Compound  Space group  Theory  Result  lab value
AcTeBr  Pnma  r2SCAN + spin-orbit coupling  valence spin splitting 0.00 meV; valence spin splitting coefficient α 0.00 eV Å; conduction spin splitting 0.00 meV; conduction spin splitting coefficient α 0.00 eV Å  -
Sr₂GeO₄  Pnma  DFT (r2SCAN)  field gradient Vzz (Ge) 3.71 ×10²¹ V/m²; field gradient's asymmetry (Ge) 0.80; quadrupole coupling size (Ge) 17.6 MHz; highest NQR line (Ge) 2.77 MHz  -
Tl2PaNpO6  I4/mmm  hybrid DFT (HSE06)  theoretical least direct gap 3.12 eV  -
La₄Zn₂In  R3̄m  DFT (r2SCAN)  resistivity times mean free path along worst axis 39.6 ×10⁻¹⁶ Ω m²  -
SrAgBiCl6  P-31c  r2SCAN+rVV10  electrons per atom (filled shells, Ag 4d) 9.9; band centre from the valence band top (filled shells, Ag 4d) -1.52 eV; electrons per atom (filled shells, Bi 6s) 2.0; band centre from the valence band top (filled shells, Bi 6s) -9.45 eV; electrons per atom (filled shells, Bi 6p) 1.8; electrons per atom (filled shells, Cl 3p) 5.6  -
PbO  P2₁2₁2₁  DFT (r2SCAN)  formation energy -1.17 eV/atom  PbO (litharge, P4/nmm): formation enthalpy -217.3 kJ/mol (298 K)
InAl₁₁O₁₇  P6₃/mmc  DFT (r2SCAN)  mean electron effective mass 1.60 m_e  -
C28H29NO5  P1  r2SCAN+rVV10  electron density of states mass 9.1 m_e; effective density of conduction states at 300 K 6.9e+20 per cm³; distance to the next conduction band 0.03 eV; hole mass 11 m_e; hole density of states mass 9.3 m_e; effective density of valence states at 300 K 7.1e+20 per cm³  -
Li₂P₃  C2/m  hybrid DFT (HSE06)  theoretical least direct gap 1.52 eV; theoretical band gap with spin-orbit coupling 1.46 eV  -
HfTiMoRh  F-43m  DFT (r2SCAN)  wavelength (dip in reflectance) 560 nm; reflectance (dip in reflectance) 53 %  -
SbSBr  Pnma  r2SCAN + spin-orbit coupling  valence spin splitting 0.00 meV; valence spin splitting coefficient α 0.00 eV Å; conduction spin splitting 0.00 meV; conduction spin splitting coefficient α 0.00 eV Å  -
YCo₂P₂  P4/nmm  DFT (r2SCAN)  mean Bader charge (Y) 1.74 e; mean Bader charge (Co) -0.11 e; mean Bader charge (P) -0.76 e  -
C10H6Cl4GaNSe2  P-1  r2SCAN+rVV10  mean Bader charge (N) -1.15 e; mean Bader charge (H) 0.09 e; mean Bader charge (Ga) 1.64 e; mean Bader charge (C) 0.02 e; mean Bader charge (Se) 0.61 e; mean Bader charge (Cl) -0.62 e  -
La₃PuO₇  Cmcm  r2SCAN+U  magnetisation 0.20 T  -
Hf₃ZrCo₂  Fmm2  DFT (r2SCAN)  formation energy -0.20 eV/atom  -
Ca₂Pd₃Si₅  Ibam  DFT (r2SCAN)  mean Bader basin volume (Ca) 13.0 Å³; mean Bader basin volume (Pd) 20.9 Å³; mean Bader basin volume (Si) 16.7 Å³  -
La2MgTe4  I-42d  r2SCAN+rVV10  nearest neighbours (Mg–Te) 2.95 Å; nearest neighbours (La–Te) 3.15 Å  -
Ba₂La₃S₆  C2/m  r2SCAN+rVV10  reflectance (450 nm) 16 %; reflectance (550 nm) 12 %; reflectance (633 nm) 13 %; reflectance (650 nm) 13 %  -
SrNdCuS₃  Pnma  DFT (r2SCAN)  distance to the next valence band 0.00 eV  -
Ba₂Ag₄Ga₃Ge  P4̄m2  DFT (r2SCAN)  width of hyperbolic range 0.00 eV; mean interband ε2 from 800 to 2500 nm 40  -
NiPdPtAu  P4mm  DFT (r2SCAN)  mean Bader basin volume (Ni) 10.0 Å³; mean Bader basin volume (Pd) 15.2 Å³; mean Bader basin volume (Pt) 16.6 Å³; mean Bader basin volume (Au) 16.9 Å³  -
L21 Co₂MnGa  -  r2SCAN + spin-orbit coupling  spin magnetisation 1.13 T  saturation moment per atom 1.01 μB (L21, spontaneous magnetisation at 4.2 or 5 K)
YCoB  P4/nmm  r2SCAN+rVV10  states at the Fermi level 0.43 per eV per atom  -
Sr₃Mg₄Si₄  Immm  DFT (r2SCAN)  nearest neighbours (Si–Si) 2.49 Å; nearest neighbours (Mg–Si) 2.78 Å; nearest neighbours (Sr–Si) 3.20 Å  -